Simulation summary

overall reaction Ru(CH₂CHCHCH₂)(CO)₃(g) + 4 NH₃(g) → Ru(s) + 4 HCN(g) + 3 CO(g) + 7 H₂(g) by RPBE//rev-vdW-DF2 (remark: this method missed its lab check, putting depositions too far uphill) => ΔE_elec of reaction 10.17 eV, reaction free energy at 200 °C with each gas at 1 bar 2.64 eV, reaction free energy at 300 °C with each gas at 1 bar 1.43 eV, reaction free energy at 400 °C with each gas at 1 bar 0.21 eV
SiH2I2 adsorbed on bare α-Al2O3(0001), coverage 0.73 per nm², intact by r²SCAN+rVV10 (remark: not checked against measurements; at best metastable, as a reacted form is lower in r2SCAN+rVV10) => adsorption energy E_ads (negative = exothermic) -1.43 eV
Cr(111)/wz-Al₀.₇₅Sc₀.₂₅N(0001)/Cr(111) heterostructure under short-circuit conditions, 8 cation planes thick, ordered alloy with zigzag chains of the rarer cation, bcc Cr strained to fit the film, abrupt single-domain model, planes counted from the interface that the polarization points away from by r²SCAN+rVV10 (remark: not checked against measurements; the electrode is strained by up to 7.1%; an electrode reconstructed) => layer-projected DOS at the Fermi energy, cation layer 7 0.0056 per eV per cation, layer-projected DOS at the Fermi energy, cation layer 8 0.042 per eV per cation
the aqueous reaction HF + SiH2F(SiH3) → SiH2F2 + SiH4, undissociated molecules at 1 mol/L in pure water, no explicit solvent by ωB97M-V/C-PCM//B3LYP-D4 (remark: checked against only a few measurements) => ΔrG(25 °C) -149.1 kJ mol⁻¹